First-principles data

Task: estimate the rev-vdW-DF2 result for breakdown of CHNH2 already adsorbed on ruthenium (0001) into NH2* and CH*.
Answer: C-N bond length in the transition state (breaking bond) 1.98 Å, magnitude of the imaginary vibrational wavenumber at the saddle point, slab kept rigid 422 cm⁻¹, net Bader charge on the adsorbate in the activated complex -0.54 e and ΔE_ZPE‡ for the forward reaction -0.12 eV